Computed values

Al0.1875Ga0.8125N/In0.0625Al0.0625Ga0.875N on Al0.1875Ga0.8125N(0001) was studied in HSE06 + SOC (remark: this method failed a lab check: barrier for holes), where its hole barrier from Al<sub>0.1875</sub>Ga<sub>0.8125</sub>N into In<sub>0.0625</sub>Al<sub>0.0625</sub>Ga<sub>0.875</sub>N equals -0.194 eV.

the silver tantalate/La<sub>x</sub>Y<sub>1−x</sub>ScO<sub>3</sub> (x = 0.5) heterojunction grown on PbTiO<sub>3</sub>(001) was studied in a dielectric-dependent hybrid + SOC, where its hole barrier from AgTaO<sub>3</sub> into La<sub>0.5</sub>Y<sub>0.5</sub>ScO<sub>3</sub> equals 0.625 eV, its theoretical energy gap of AgTaO<sub>3</sub> equals 3.33 eV and its theoretical energy gap of La<sub>0.5</sub>Y<sub>0.5</sub>ScO<sub>3</sub> equals 6.36 eV.

Within a dielectric-dependent hybrid + SOC, the β-(Al<sub>x</sub>Ga<sub>1−x</sub>)<sub>2</sub>O<sub>3</sub> (x = 0.375)/β-AlIn<sub>x</sub>Ga<sub>1−x</sub>O<sub>3</sub> (x = 0.5) heterojunction grown on β-Al<sub>0.75</sub>Ga<sub>1.25</sub>O<sub>3</sub>(010) (remark: this method failed a lab check: barrier for holes) is found to have a hole barrier from β-Al<sub>0.75</sub>Ga<sub>1.25</sub>O<sub>3</sub> into β-AlIn<sub>0.5</sub>Ga<sub>0.5</sub>O<sub>3</sub> of 0.111 eV.

Within a dielectric-dependent hybrid + SOC, the barium stannate/potassium niobate heterojunction grown on SrHfO<sub>3</sub>(001) is found to have a hole barrier from BaSnO<sub>3</sub> into KNbO<sub>3</sub> of -0.646 eV, a theoretical energy gap of BaSnO<sub>3</sub> of 3.26 eV and a theoretical energy gap of KNbO<sub>3</sub> of 2.72 eV.